Compound & Space group & Theory & Remark & Net moment [μB/atom] \\
\hline
Al1 B6 Fe4 & Cmmm & r2SCAN & - & 0.79 \\
In1 N1 Ti2 & P$\bar{3}$m1 & r2SCAN & - & 0.00 \\
In2 N2 Sc3 & P$\bar{3}$m1 & r2SCAN & - & 0.00 \\
TlGe24Si11O71F & P1 & r2SCAN & - & 0.00 \\
Ca3 Ga6 Mg1 O14 & R3m & HSE06 & - & 0.00 \\
Cu4 Li2 Rb6 S3 Te3 & Amm2 & r2SCAN & - & 0.00 \\
C8 Sc6 W1 Zr2 & R$\bar{3}$ & r2SCAN & - & 0.00 \\
Ir1 Li1 Ti2 & P4/nmm & PBEsol & the magnetic order is undecided & 0.15 \\